1. hydroxylated (-111) surface of monoclinic HfO2 with 2.3 terminal OH/nm² and 2.3 bridging OH/nm², band of the antisymmetric Hf-O stretch of O bonded to three Hf (mixed with the antisymmetric Hf-O stretch of O bonded to two Hf; skeletal bend at Hf bonded to seven O; one mode per cell) at the reacting site after the step O-H* + O-Hf(OH)3* → (O)2Hf(OH)2* + H2O (earlier: HfCl4 binds at O-H and loses Cl as HCl, then H2O replaces the grafted group's Cl with OH, releasing HCl (three times)), 1.3 nm² supercell: r2SCAN+rVV10 (remark: not checked against measurements; the product may have lower forms) per-cell infrared absorption intensity for light polarized normal to the surface 170 km/mol
2. Mo(110) (clean), band of the rock of CH3 bonded to Ga and Mo (the higher in wavenumber of 2 such; one mode per cell) at the reacting site after the step GaMe3 → GaMe2* + Me*, 1.1 nm² supercell: rev-vdW-DF2 (remark: not checked against measurements; the product may have lower forms) per-cell infrared absorption intensity for light polarized normal to the surface 0.0 km/mol
3. β-Si3N4(0001) with surface densities of 6.0 nm⁻² for NH2 and 6.0 nm⁻² for NH, band of the antisymmetric N-H stretch of NH2 bonded to Mo (mixed with the antisymmetric N-H stretch of weakly hydrogen-bonded NH2 bonded to Si; one mode per cell) at the reacting site after the step N-MoF5* + NH3 → N-MoF4(NH2)* + HF (earlier: MoF6 binds at N-H and loses F as HF; one surface proton had also moved), 1.5 nm² supercell: GGA-PBEsol (remark: not checked against measurements; the product may have lower forms) per-cell infrared absorption intensity for light polarized normal to the surface 11 km/mol
4. Ru(0001), with a quarter layer of O in hcp hollows (2×2), band of the Si-O stretch of O bonded to three Ru and Si (mixed with the symmetric Ru-O stretch of O bonded to three Ru and Si; one mode per cell) at the reacting site after the step SiMe3(NMe2) → SiMe3* + NMe2*, 1.0 nm² supercell: r2SCAN+rVV10 (remark: not checked against measurements; the product may have lower forms) per-cell infrared absorption intensity for light polarized normal to the surface 39 km/mol
5. amorphous InGaZnO4 with 6.9 OH per nm², band of the rock of CH3 bonded to C (the 2nd highest in wavenumber of 3 such; one mode per cell) at the reacting site after the step O-AlMe(OiPr)* + H2O → O-Al(OH)(OiPr)* + CH4 (earlier: AlMe2(OiPr) monomer binds at O-H and loses Me as CH4), 1.2 nm² cell: GGA-PBEsol (remark: not checked against measurements; one small patch, and a learned potential made the glass; the product may have lower forms; rough, from few k-points) integrated IR absorption intensity per cell, summed over both in-plane polarisations 44 km/mol
6. OH-terminated α-cristobalite SiO2(101) with 4.9 single Si-OH groups per nm², band of the antisymmetric Mo-C stretch of C bonded to Mo and O (mixed with the skeletal bend at C bonded to Mo and O; skeletal bend at Mo bonded to five C and O; 3 modes per cell) at the reacting site after the step Mo(CO)6 → Mo(CO)5* + CO, 1.6 nm² supercell: rev-vdW-DF2 (remark: not checked against measurements; the product may have lower forms; less sure, as it couples to atoms that were held) per-cell infrared absorption intensity for light polarized normal to the surface 2.0 km/mol
7. clean Si0.25Ge0.75(001) (2 × 1), band of the antisymmetric deformation of CH3 bonded to Si (2 modes per cell) at the reacting site after the step SiH3CH3(g) → SiH2CH3* + H* (at the two atoms of one dimer (bare Si and bare Si)), 2.5 nm² supercell: GGA-PBEsol (remark: not checked against measurements; the product may have lower forms; rough, from few k-points) integrated IR absorption intensity per cell, summed over both in-plane polarisations 31 km/mol
8. H/Si(111) at 1 ML coverage (one H atop each surface Si), band of the torsion of CH3 bonded to N (mixed with the Hf-N stretch of N bonded to two C and Hf; torsion of CH3 bonded to C; one mode per cell) at the reacting site after the step Si-H* + Hf(NEtMe)4 → Si-Hf(NEtMe)3* + HNEtMe, 1.2 nm² supercell: GGA-PBEsol (remark: not checked against measurements; the product may have lower forms; rough, from few k-points) integrated IR absorption intensity per cell, summed over both in-plane polarisations 6.5 km/mol
9. H/Ge(111) at 1 ML coverage (one H atop each surface Ge), band of the bend of GeH bonded to three Ge (8 modes per cell) at the reacting site after the step Ge-H* + Hf(NMe2)4 → Ge-Hf(NMe2)3* + HNMe2, 1.2 nm² supercell: r2SCAN+rVV10 (remark: not checked against measurements; the product may have lower forms) per-cell infrared absorption intensity for light polarized normal to the surface 0.1 km/mol
10. clean alpha-Al2O3 (0001), band of the symmetric C-H stretch of CH3 bonded to Si (2 modes per cell) at the reacting site after the step SiMe2(NMe2)2 → SiMe2(NMe2)* + NMe2*, 1.4 nm² supercell: GGA-PBEsol (remark: not checked against measurements; other bonds also changed, which the equation doesn't show; the product may have lower forms; rough, from few k-points) integrated IR absorption intensity per cell, summed over both in-plane polarisations 270 km/mol
11. Rh(111) (clean), band of the Hf-Cl stretch of Cl bonded to Hf (one mode per cell) at the reacting site after the step HfCl4 → HfCl3* + Cl*, 1.0 nm² supercell: rev-vdW-DF2 (remark: not checked against measurements; the product may have lower forms) per-cell infrared absorption intensity for light polarized normal to the surface 19 km/mol
12. GaN(10-10) (bare), band of the antisymmetric Si-C stretch of CH3 bonded to Si (mixed with the rock of CH3 bonded to Si; the lower in wavenumber of 2 such; one mode per cell) at the reacting site after the step SiMe3(NMe2) → SiMe3* + NMe2*, 1.0 nm² supercell: r2SCAN+rVV10 (remark: not checked against measurements; the product may have lower forms) per-cell infrared absorption intensity for light polarized normal to the surface 0.6 km/mol